pectolite (NaCa2Si3O9H) by DFT-r2SCAN -> computed gap's slope with the logarithm of the volume -5.16 eV, gap's slope with pressure 56.7 meV per GPa, computed least direct gap's slope with the logarithm of the volume -5.09 eV